Calculated properties

silicon, gold–aluminum defect pair (Au_Si–Al_Si), charge 0, spin 1, about C3v symmetry, nucleus: Au with 3 Si at 2.42 Å and 1 Al at 2.56 Å, part of the defect and with the most spin
functional: HSE06
remark: transition-metal guests' couplings missed their lab check; the ground state is unsure; the orbital term is left out, and may be large
principal ¹⁹⁷Au hyperfine value (smallest in size): -36.0 MHz
principal ¹⁹⁷Au hyperfine value (middle in size): -36.0 MHz
principal ¹⁹⁷Au hyperfine value (largest in size): -67.2 MHz
core-polarization part of the isotropic ¹⁹⁷Au hyperfine coupling: -2.56 MHz